Compound  Case  Theory  Remark  EB(Cl 2p3/2) (adsorbate-free surface E_vac = 0, calibrated to one experimental line) [eV]
bare monoclinic HfO2(-111)  Cl atom (bonded to Mo; 2.4 Å above the adsorbate-free surface's top heavy atom) of intact adsorbed MoOCl4, coverage 0.76 per nm²  HSE06 ΔSCF on r2SCAN+rVV10 geometries  its lab check passed, but had no case like this  204.36